First-principles data

* orthorhombic digold trioxide (Au<sub>2</sub>O<sub>3</sub>) (Fdd2): r2SCAN + spin-orbit coupling (remark: The undoped crystal's own electrons and holes change the coefficient by 10 μV/K or more up to 10¹⁸ per cm³ at 900 K, and the second set's often at heavier doping and lower temperature too. Those values hang on the gap, and on giving electrons and holes the same relaxation time. r2SCAN usually makes a gap too narrow. HSE06 gives these bands a gap of 2.47 eV) intrinsic Seebeck coefficient at 900 K with DOS scattering -656 μV/K
* orthorhombic Ba<sub>2</sub>MgAs<sub>2</sub> (Cmc2<sub>1</sub>): r2SCAN+rVV10 and r2SCAN (remark: signs depend on the cell's orientation) d15 coefficient -1.4 pC/N, d24 coefficient -17.0 pC/N, d31 coefficient -0.5 pC/N, d32 coefficient -11.7 pC/N, d33 coefficient 13.1 pC/N